Calculated properties

According to r2SCAN with spin-orbit coupling, CsIO3 in R3m has a Rashba coupling strength αR at the bottom of the conduction band in r2SCAN of 0.59 eV Å and a valence-band-edge valley splitting calculated with r²SCAN of 0.000 meV. According to r²SCAN, LaCo3H in R3m has a mean atomic volume of 15.0 Å³ per atom.